## Sr3V2O8 in R-3m, biaxially strained by +2% in the (10-10) plane, cell otherwise fixed
MACE-MPA-0 (machine-learned potential) results
E_strain: 6.968 meV/atom
direction-averaged in-plane stress σip (positive for tension): 3.535 GPa

## ZrNi2Si2 in I4/mmm, -1% biaxial strain parallel to (100)
HSE06 hybrid DFT results
density of states N(E) averaged over approximately EF ± 0.2 eV: 0.350 states/eV per atom
E_strain: 2.701 meV/atom
direction-averaged in-plane stress σip (positive for tension): -3.306 GPa